DFT results

crystal	space group	method	result
monoclinic SnIn2CaTe4	#10	r2SCAN+rVV10	colour CIELAB (L*) 75; colour CIELAB (a*) 1; colour CIELAB (b*) 2; colour CIELAB (C*) 2
CuPdF5	Immm	hybrid DFT (HSE06)	sizes of the largest moments within atomic spheres (Cu) 0.84 μB; sizes of the largest moments within atomic spheres (Pd) 0.69 μB
Rb2Cr2O(AsO4)2	Pnma	r2SCAN+U	energy above hull 0.0 meV/atom; density 4.19 g/cm³
tetragonal Ga2Pd2Sm	#139	DFT (r2SCAN)	colour CIELAB (L*) 81; colour CIELAB (a*) -2; colour CIELAB (b*) 24; colour CIELAB (C*) 24